When As2GaIn2Sb (space group Imm2) is calculated with DFT (LDA), the mean atomic volume is 27.8 A^3/atom.